First-principles data

Task: estimate the PBE result for Li2HfO3 (lithium hafnium oxide) (C2/c).
Answer: formation enthalpy -2.77 eV atom⁻¹
In experiments on it, the formation enthalpy is -1774 kJ/mol (monoclinic, 298 K).